Calculated properties

lone Pd adatom on stepped Rh(111) at the B step (triangular microfacet) / transition-state theory on PBEsol (remark: the same calculation in r2SCAN+rVV10 missed its lab check on barriers) / rate per path of hopping along the step's foot (25 °C) 51 s⁻¹ / rate per path of hopping along the step's foot (100 °C) 6800 s⁻¹ / rate per path of hopping along the step's foot (250 °C) 1.8e+06 s⁻¹ / rate per path of hopping along the step's foot (400 °C) 3.9e+07 s⁻¹